Computed values

Calculations on Mg2CdWO6 [Imm2] with GGA-PBEsol yield a calculated smallest direct gap of 1.816 eV.